Computed values

Q: What does r2SCAN+rVV10 give for the etch step (*O)SiF3 + H2O(g) → *OH + SiF3(OH)(g) (H2O breaking the last Si-O back bond; once the site has reacted with 2 HF) on α-cristobalite SiO2(101) with 4.9 NH2 per nm² (1.63 nm² cell) (remark: this method missed its lab check on barriers; the surface is metastable, as it has a lower form)?
A: The reaction barrier measured from the adsorbed initial state is 1.25 eV, the transition-state energy minus the sum of the isolated reactant energies is 0.62 eV, the transition-state energy relative to the adsorbed products is 0.96 eV and the overall activation barrier including desorption (largest uphill energy difference from any state to a later one) is 1.25 eV.

Task: estimate the HSE06-D3(BJ)//r2SCAN+rVV10 with a ωB97M-V cluster correction result for the reaction Ge-H* + TiCl4 → Ge-TiCl3* + HCl (ligand exchange on a hydrogen-ended surface) on Ge(111) with each top-layer Ge atom bearing one H (slab model with a 1.25 nm² lateral cell) (remark: not checked against measurements).
Answer: activation energy with respect to the adsorbed reactant 1.80 eV, ΔE‡ measured from the infinitely separated reactants 1.36 eV, barrier for the back reaction of the adsorbed products 0.97 eV and overall barrier height, largest energy difference between any state and a later, higher one, counting desorption 1.80 eV

Task: estimate the HSE06-D3(BJ)//r2SCAN+rVV10 with a CCSD(T) cluster correction result for the etch step (*N)2SiF2 + HF(g) → (*N)SiF3 + *NH (HF breaking the Si-N back bond; once the site has reacted with 1 HF) on amorphous Si$_3$N$_4$ slab bearing 4.3 NH$_2$ and 4.3 NH per square nanometer of surface (central Si with r(Si–F) = 1.59, 1.61 Å and r(Si–N) = 1.73, 1.75 Å before reaction, scissile bond 1.73 Å, A$_{cell}$ = 1.16 nm²) (remark: r2SCAN+rVV10 missed its lab check on barriers; a proton is already shared or passed in the adsorbed state; its edge-sharing tetrahedra may be unusually reactive; one patch of a glass that a learned potential made; one site of one small amorphous model; the surface is metastable, as it has a lower form).
Answer: reaction barrier measured from the adsorbed initial state 1.53 eV

Q: What does HSE06-D3(BJ)//r2SCAN+rVV10 with a ωB97M-V cluster correction give for the reaction Si-H* + AlMeCl2 → Si-AlCl2* + CH4 (ligand exchange on a hydrogen-ended surface) on Si(100)-(2×1):H (one H per dimer atom) (simulation box cross-sectional area: 1.18 nm2) (remark: not checked against measurements)?
A: The ΔE‡ relative to the adsorbed reactants is 1.66 eV, the energy of the activated complex with the isolated reactants taken as zero is 0.93 eV, the transition-state energy relative to the adsorbed products is 1.73 eV and the largest energy rise from any state to any later state along the reaction coordinate, including product desorption is 1.66 eV.

Task: estimate the RPBE//r2SCAN+rVV10 result for the ligand transfer F* + SiHCl(CH3)2 → H* + SiFCl(CH3)2, which hands H to a top In atom (originally bonded to 3 O and 3 F) on fluorinated (111) surface of cubic bixbyite In$_2$O$_3$, 3.4 F atoms/nm² (periodic surface cell, 1.78 nm² in area) (remark: r2SCAN+rVV10 missed its lab check on barriers; the reagent may bind far more strongly at the surface's O).
Answer: reaction barrier with respect to the adsorbed reactant 1.08 eV and maximum energy climb along the path through desorption, from any state to a later one 1.46 eV